DFT results

| crystal | space group | functional | remark | energy of mixing from LiSrIn3P4 and LiSrAl3P4 in the P-43m structure [meV/atom] |
|---|---|---|---|---|
| In$_{2}$AlSrLiP$_{4}$ | P$\bar{4}$2m, #111 | PW91 | doubtful: it includes the strain energy of another functional's geometry | -11.86 |